Within rev-vdW-DF2, the Co(PF2)(PF3)* fragmentation step giving Co(PF2)* + PF3* on a CoAl(110) slab with an Al/Co mixed termination (remark: this method puts whole depositions too far uphill) is found to have a reaction energy (each species adsorbed separately) of -0.07 eV.

Within r²SCAN+rVV10//rev-vdW-DF2, the reaction CO2* → CO* + O* on Rh(111) precovered with 9.9 O per nm² (1.01 nm² cell) (remark: not checked against measurements; the layer rearranges into a higher form than its reference, and a lower one may exist; the search may have missed a lower arrangement of the layer; the slab's lower magnetic state isn't used) is found to have a reaction energy (each species adsorbed separately) of 1.16 eV.

Within optB88-vdW//r²SCAN+rVV10, the reaction O-H* + Ru(tmm)(CO)3 → O-Ru(CO)3(tmm·H)* (Ru(tmm)(CO)3 = tricarbonyl(trimethylenemethane)ruthenium) at a full inhibitor layer of methanesulfonic acid (bound by MeSO3H + OH* → CH3SO3* + H2O; 3.4 per nm²), less one molecule per cell, on amorphous SiO2 film surface with an areal OH density of 4.1/nm² (1.45 nm² cell) (remark: not checked against measurements; one patch of a glass that a learned potential made; the slab has a lower form) is found to have a reaction energy (from the separated reactants to the adsorbed products) of -0.34 eV.

The reaction [C5H4N]* + MoCl5 → Cl* + [C5H4N]MoCl4* at a full inhibitor layer of pyridine (bound by pyridine → C5H4N* + ½ H2; 4.5 per nm²), less one molecule per cell, on bare TiN(100) (1.78 nm² cell) was studied in optB88-vdW//r²SCAN+rVV10 (remark: not checked against measurements; in the adsorbed product the ligand only bridges to the surface; other bonds change too), where its reaction energy (from the separated reactants to the adsorbed products) equals -1.76 eV.

formation of cyclo[C(CH2CH3)CH2CH2CH2CH]* and H* from cyclo[C(CH2CH3)CH2CH2CH2CH2]* on the Ni(111) facet was studied in rev-vdW-DF2 (remark: not checked against measurements), where its reaction energy (each species adsorbed separately) equals -0.63 eV.

the reaction CuCl* + Al* → AlCl* + Cu* on Cu(111) was studied in r²SCAN+rVV10//rev-vdW-DF2 (remark: this method puts whole depositions too far uphill), where its reaction energy (each species adsorbed separately) equals -0.77 eV.

Within r²SCAN+rVV10//rev-vdW-DF2, the reaction MoH2(cyclo[CCHCHCHCH])(Cp)* → MoH2(Cp)* + cyclo[CCHCHCHCH]* on Mo(110) (remark: this method puts whole depositions too far uphill) is found to have a reaction energy (each species adsorbed separately) of 0.05 eV.

Within r²SCAN+rVV10//rev-vdW-DF2, the elementary step *Al(CH3) + *H → *Al + *CH4 over Ru(10-11) (remark: this method puts whole depositions too far uphill) is found to have a reaction energy (each species adsorbed separately) of 0.56 eV.